## amorphous Ga2O3, Ga atom (bonded to 4 O; to 5 O without the defect; 2.05 Å from the defect) at an O vacancy (charge 0; the missing O was bonded to 3 Ga; nearest metals Ga at 1.6 Å, Ga at 1.8 Å, Ga at 2.1 Å, Ga at 3.1 Å and Ga at 3.3 Å)
r2SCAN results
remark: such values missed their lab check; a learned potential made the glass
quadrupole interaction constant C_Q of the ⁷¹Ga nucleus: 20.1 MHz
EFG asymmetry parameter η: 0.55

## Si0.5Ge0.5(100)-(2×1), with one H on each dimer atom, then modified (added HF: 3.3 per nm²), recoil ejection of GeHSiF3 from the surface, kick along the outward normal to the group GeHSiF3 as a whole, which has 2 Ge-Ge bonds to the surface and whose Ge lies 3.13 Å below the highest atom, 1.22 nm² cell at 0 K, one trajectory after a recoil of 6.279 eV
r2SCAN molecular dynamics results
Δz of GeHSiF3 at 19.3 fs: 0.520 angstrom
Δz of GeHSiF3 at 40.3 fs: 1.03 angstrom
Δz of GeHSiF3 at 64.3 fs: 1.51 angstrom
Δz of GeHSiF3 at 95.8 fs: 2.00 angstrom
Δz of GeHSiF3 at 143.8 fs: 2.50 angstrom
Δz of GeHSiF3 at 224.8 fs: 3.01 angstrom

## chlorinated monoclinic HfO2(-111), with 9.2 Cl per nm², ligand transfer Cl* + Zn(C2H5)2 → C2H5* + ZnCl(C2H5), which hands C2H5 to a top Hf atom (originally bonded to 4 O and 3 Cl), 1.31 nm² cell
r2SCAN+rVV10 results
remark: not checked against measurements; a far lower form of the product probably exists; includes the strain of a crowded layer; the product has a lower form
energy of reaction between the separated reactants and the separated products: 0.87 eV

## amorphous Ga-Zn mixed oxide with a molar Ga-to-Zn ratio of 2:1, Ga atom (with a share of the trapped electrons; neighbours O at 1.88, 1.92 and 2.06 Å; nearest metal Zn at 2.41 Å; 2.23 Å from the defect) at an O vacancy (charge 0; the missing O was bonded to 2 Ga and 2 Zn; nearest metals Zn at 2.1 Å, Ga at 2.2 Å, Ga at 2.2 Å, Zn at 2.3 Å and Ga at 3.5 Å)
LAK ΔSCF on r2SCAN geometries results
remark: not checked against measurements; a learned potential made the glass
ΔBE(Ga 2p) relative to the Ga mean in the defect-free film: -0.81 eV

## amorphous multicomponent oxide with In, Ga and Zn cations in a mole ratio of 2:1:1, In atom (bonded to 5 O; 2.74 Å from the defect) at an O vacancy holding two H (charge 0; as two H on metals; the missing O was bonded to 3 In; nearest metals In at 1.9 Å, In at 2.1 Å, In at 2.3 Å, In at 3.1 Å and Ga at 3.4 Å)
r2SCAN results
remark: such values missed their lab check, which had only other elements; a learned potential made the glass
¹¹⁵In quadrupolar coupling constant C_Q: -225 MHz
EFG asymmetry parameter η: 0.77

## tetragonal InAlP2 in P-4m2, #115, Mo_i
G0W0 from r2SCAN + r2SCAN relaxation energies results
remark: a lower state may be missing; less sure for a partly filled d or f shell; not converged with the cell's size; not checked against measurements
donor level (0/1+) above Ev: 1.25 eV

## hydroxylated α-Al2O3(0001), with 15.3 bridging OH per nm², then modified (OH replaced by Cl: 0.7 per nm²), recoil ejection of Cl from the surface, one trajectory with 6.358 eV imparted along the outward normal to the topmost atom, Cl, held to the surface by 1 Cl-Al bond, 1.37 nm² surface cell at 0 K
r2SCAN molecular dynamics results
height of the Cl atom above its initial position at 8.8 fs: 0.51 angstrom
height of the Cl atom above its initial position at 17.8 fs: 1.03 angstrom
height of the Cl atom above its initial position at 26.8 fs: 1.52 angstrom
height of the Cl atom above its initial position at 37.3 fs: 2.06 angstrom
height of the Cl atom above its initial position at 46.3 fs: 2.51 angstrom
height of the Cl atom above its initial position at 56.8 fs: 3.00 angstrom

## the aqueous reaction H2F2O2Si2 (SMILES F[Si]1(F)O[SiH2]O1) + H3PO4 → SiF2(OSiH2OH)(OP(O)(OH)2), undissociated molecules at 1 mol/L in pure water, no explicit solvent
r2SCAN-D4/SMD//B3LYP-D4 results
remark: checked against only a few measurements
ΔG_rxn at 25 °C: -97.5 kJ mol⁻¹

## Si-I, (Ga_Si–Mn_i) defect complex, charge 0, spin 2, about Cs symmetry, nucleus: Si with 4 Si at 2.33 to 2.36 Å, 4.82 Å from the atom with the most spin, mean of 2 alike
PBEsol on HSE06 geometries results
remark: the isotropic part lacks core polarization
isotropic HFCC of ²⁹Si: -5.21 MHz
A_dip(²⁹Si) (A∥ = A_iso + 2A_dip): -1.15 MHz

## atomic I adsorbed on the Al-terminated (110) surface of D0₂₃ ZrAl3, 1.47 nm² of surface per periodic cell
RPBE//rev-vdW-DF2 results
remark: not checked against measurements; the surface itself rearranges; at best metastable in rev-vdW-DF2; may be far too high, as forms that rebuild the surface were set aside
mean reaction energy per adsorbate for forming the adlayer from I2(g), at 7.5 nm⁻²: -0.89 eV

## monoclinic ZrO2 in P21/c, #14, (Ge_Zr–N_O) defect complex, charge +1, on the O site with 3 Zr at 2.05 to 2.16 Å, atom: Ge with 4 O at 1.79 to 1.98 Å and 1 N at 1.88 Å, part of the defect
HSE06 ΔSCF on r2SCAN geometries results
remark: such values missed their lab check
Ge 2p binding energy minus that of germanium substituting for zirconium in charge state 0: -0.07 eV

## oxygen vacancy near the HfSiO4/Si(001) interface, interface 1: HfSiO4/top Si(001) face, depth into amorphous HfSiO4: 5.6 Å, site coordination: 1 Hf + 1 Si
HSE06 results
remark: one site in one model; a metastable level; not converged with the cell's size; a lower structure may be missing; this method missed its lab check
energy of the +2/+1 charge transition level above the valence-band maximum of silicon: 0.02 eV
EC − Et (+2/+1, Si): 1.10 eV
ε(+2/+1) − E_VBM, a-HfSiO4: 2.93 eV
(+2/+1) charge transition level below the CBM of amorphous HfSiO4: 2.97 eV